DFT results

Calculations on In5P4As (space group I-4) with AM05 yield a mean electron effective mass of 0.04 m_e. Calculations on MgZnGaPN4 (space group Pc) with LDA yield a mean electron effective mass of 0.33 m_e. Calculations on Be2Zn2TeSe3 (space group Pm) with PBEsol yield a mean electron effective mass of 0.18 m_e. Calculations on calcium tin oxide (CaSn4O9) (space group C2) with PBEsol yield a mean electron effective mass of 0.30 m_e. Calculations on Cd4ZnSeTe4 (space group R3m) with PBEsol yield a mean electron effective mass of 0.05 m_e. With r2SCAN, we obtain for Cs4TeHI (space group I4mm) a mean electron effective mass of 0.41 m_e. Calculations on Ga2SiSe (space group I-42d) with r2SCAN yield a mean electron effective mass of 0.19 m_e. Calculations on a 2D sheet of Pb2GeBr6 (space group P-31m) (4-layer slab) with rVV10 yield a mean electron effective mass of 0.29 m_e. With rVV10, we obtain for YGaI2Cl2 (space group P-1) (remark: doubtful) a mean electron effective mass of 1.20 m_e. Calculations on thiodithiazyl dichloride (space group P21) with rVV10 yield a mean electron effective mass of 1.23 m_e. With v2-sregTM, we obtain for potassium copper silicide (KCuSi2) (space group P4/mmm) a mean electron effective mass of 0.48 m_e. Calculations on potassium sodium palladium selenide (KNaPdSe2) (space group Cmc21) with BEEF-vdW yield a mean electron effective mass of 0.60 m_e.